Simulation summary

Crystal & Symmetry & System & Method & Remark & Result & measured \\
\hline
Ti2IrNi3 & R-3m & - & r²SCAN & - & mean atomic volume 13.1 Å³ per atom & - \\
Ba3MgO4 & P6_3/mmc & - & r²SCAN & doubtful: the cell and its end members may not have kept one structure & ΔH_mix relative to BaO (P63/mmc) and MgO (P63/mmc) 357.3 meV atom⁻¹ & - \\
Ag2NaAsSe4 & I-4 & - & r2SCAN+D3(BJ) & - & electron effective mass 0.15 m0 & - \\
WMoRu4Cu2 & Amm2 & - & GGA-PBEsol & - & θD from the mean sound velocity 411.0 K & - \\
Sr2Mg3O5 & Immm & - & GGA-PBEsol & - & lowest q = 0 optical phonon frequency ν_opt (minus sign if imaginary) -102.5 cm-1 & - \\
YClBr2 & C2/m & +0.75% (001) biaxial strain & rVV10 & - & lowest q = 0 optical phonon frequency ν_opt (minus sign if imaginary) 41.58 cm-1 & - \\
AgMn2GaTe4 & I-42m & - & HISS & - & calculated band gap Eg 2.52 eV & - \\
KNaZn2Bi2 & P4mm & - & PET-MAD-S 1.6 (machine-learned potential) & - & K0 17 GPa & - \\
Hf2ZrGeO8 & I-4 & - & MACE-MPA-0 (machine-learned potential) & - & E_form -3.19 eV/atom & - \\
CaSnSi2O7 & C2 & - & r2SCAN+D3(BJ) & - & electron effective mass 0.46 m0 & - \\
Ge3Si7 & R3m & +0.75% biaxial strain in the (0001) plane & r2SCAN-L & - & calculated band gap Eg 0.73 eV & Si0.70Ge0.30 (alloy, amorphous): optical gap = 1.5 eV (film, hydrogenated amorphous alloy) \\
AgCu7 & P4/mmm & - & GGA-PBEsol & without LO-TO splitting & highest Γ-point phonon frequency 255 cm-1 & - \\
Ta2RuAl3 & P6_3/mmc & - & MACE-MPA-0 (machine-learned potential) & - & modulus of rigidity (Hill average) 82.96 GPa; VRH-averaged elastic modulus E 216.0 GPa; elastic stiffness constant C11 278.9 GPa; elastic stiffness constant C12 132.6 GPa; elastic stiffness constant C13 129.9 GPa; elastic stiffness constant C33 293.4 GPa & - \\
Rb2SrPb2Se4 & C2/m & - & LDA & - & harmonic mean of the directional hole effective masses 0.953 m0 & - \\
K2Pt3Te4 & Fmmm & - & HSE & - & lattice constant a 6.761 Å; lattice parameter b 12.28 Å; lattice parameter c 13.64 Å; ρ_calc 6.886 g/cc; average distance from each atom to its closest neighbor 2.852 Å; average nearest-neighbor distance around Pt (CN = 4) 2.621 Å & - \\
GaAlNAs & Cc & - & PBEsol on HSE06 bands + spin-orbit coupling & - & one-third of the trace of the electron mobility tensor at 300 K 1465 cm²/Vs; 300 K hole mobility μp, avg. over crystal directions 13.90 cm²/Vs & - \\